Calculated properties

HSE06, as a correction to r²SCAN+rVV10 run on HgAg₂GeSe₃S [#8], (112̄) facet (remark: a learned potential puts a cut that couldn't be used 0.07 J/m² lower) finished: HSE06 ionization potential of the most stable surface = 5.84 eV, depth of the HSE06 conduction band minimum below the vacuum level = 4.99 eV
r²SCAN run on Cr₂B₉P₁₃ [#156], (0001) facet, no spin (remark: may be polar) finished: E_surf = 1.93 J/m^2
r²SCAN run on cesium copper oxide (CsCu₆O₈) [#83] finished: enthalpy of formation = -0.78 eV/atom
PBEsol run on Sc-Ti-Ir compound ScTi₂Ir₃ [#12], (112̄) facet finished: work function = 4.21 eV